Computed values

Sr2Au3Ga4Bi (space group C222), Cd substituting for Au (5-fold site), 1 in 9 by MS-PBEl => N(E) within ~0.4 eV of EF 0.362 states/eV per atom
WTi3O8 (space group Immm) by DFT-PBEsol => N(E) within ~0.4 eV of EF 0.531 states/eV per atom, largest on-site spin moment 0.000 μB
ThSi2-type YSi2 (space group I41/amd, No. 141), Ag on the Y site (AgY), dopant: Ag, 10% by HISS => N(E) within ~0.4 eV of EF 0.337 states/eV per atom
Co3Zn2Ge2 (space group R-3m) by DFT (LDA) => N(E) within ~0.4 eV of EF 0.706 states/eV per atom
SrFe2PAs (space group I4mm, No. 107), neutral vacant Sr site (VSr), supercell size: 25 atoms by DFT (LDA) => N(E) within ~0.4 eV of EF 0.792 states/eV per atom
Ca2Pd3AuGa4 (space group P-4m2), neutral Pd-on-Ga antisite (site 3 of 3), 30-atom cell by DFT-HSE06 => N(E) within ~0.4 eV of EF 0.381 states/eV per atom
Ni4AuIn (space group F-43m, No. 216), neutral vacant In site (VIn), supercell size: 24 atoms by optB88-vdW (remark: not the ground state; doubtful) => N(E) within ~0.4 eV of EF 1.209 states/eV per atom
Ti2Nb2GaC3 (space group P63/mmc, No. 194) by DFT-r2SCAN => N(E) within ~0.4 eV of EF 0.426 states/eV per atom
Co2Pt3Ni (space group P4/mmm, No. 123) by vdW-DF-cx => N(E) within ~0.4 eV of EF 1.280 states/eV per atom, spin polarisation near the Fermi level -41.30 %, largest on-site spin moment 1.871 μB
KLi6IrO6 (space group R-3m), neutral O vacancy, 28-atom cell by DFT (LDA) => N(E) within ~0.4 eV of EF 0.367 states/eV per atom, spin polarisation near the Fermi level -58.45 %, total magnetic moment per cell 4 μB, largest on-site spin moment 1.306 μB
Ta6Nb5 (space group C2/m, No. 12) by HSE12s => N(E) within ~0.4 eV of EF 1.170 states/eV per atom
Ti2Ag (space group I4/mmm, No. 139), Au on the Ti site (AuTi), 1-in-18 replacement by r²SCAN+SOC => N(E) within ~0.4 eV of EF 0.768 states/eV per atom
La2Pt3InGe4 (space group P-4m2, No. 115), neutral vacant Ge site (VGe) (site 3 of 3), supercell size: 30 atoms by HSEsol => N(E) within ~0.4 eV of EF 0.321 states/eV per atom
Sc2TeSe (space group P63/mmc, No. 194), S on the Te site (STe), 1-in-8 replacement by DFT-PBEsol => N(E) within ~0.4 eV of EF 0.458 states/eV per atom
La4Au3Pb (space group Pmm2, No. 25) by DFT-PBEsol => N(E) within ~0.4 eV of EF 0.999 states/eV per atom
Mg3MoN3 (space group Cmcm, No. 63), C on the N site (CN) (site 2 of 2), 1-in-12 replacement by DFT-PBEsol (remark: doubtful: the cells may differ in a second way, such as a distortion that only some of them made, so their differences needn't come from the stated change) => N(E) within ~0.4 eV of EF 0.341 states/eV per atom